Simulation summary

Formula; Space group; System; Theory; Remark; N(E) within ~0.4 eV of EF [states/eV per atom]
Mg2Zr4CN; P-3m1, trigonal; neutral interstitial Mg, 32-atom simulation cell; hybrid DFT (HSE06); -; 0.413
Pd8InGa2; Immm, orthorhombic; Au-on-Pd substitution (next to 2 Ga, 2 In and 7 Pd), 1/24 substitution; r2SCAN+rVV10; -; 0.353
Y6RhIn2; P-62m, hexagonal; -; v2-sregTM; -; 1.337
Ca2Zn3InGa4; C222, orthorhombic; Hf-on-Ca substitution, 1/6 substitution; DFT (r2SCAN); -; 0.244
ZrIn6; Fm-3m, cubic; -; hybrid DFT (HSE06); -; 0.478
NbNi2Al; P6_3/mmc, hexagonal; Ga-on-Al substitution, 1/8 substitution; HSEsol; -; 0.379
MgAl23N16As8; P3m1, trigonal; -; DFT-LDA; -; 0.092
Lu5Rh3; P6_3/mcm, hexagonal; neutral Rh-on-Lu antisite defect (8-fold site), 32-atom simulation cell; r2SCAN+SOC; -; 0.567
NaGe6; Cmcm, orthorhombic; -; GFN1-xTB (tight binding); doubtful: it relaxed to a cell whose proportions differ from the given one's by over 8%; 0.270
Nb5V3C3N5; P3m1, trigonal; Hf-on-Nb substitution (site 1 of 5), dopant: Hf, 20%; r2SCAN+D3(BJ)-ATM; -; 0.543
Au8Al3; R-3c; Ge substituting for Al (site 3 of 3), 1 in 12; DFT (PBEsol); -; 0.211
Pd3Cu7; P-1; Ni substituting for Pd (next to 12 Cu), 1 in 9; DFT (r2SCAN); -; 0.387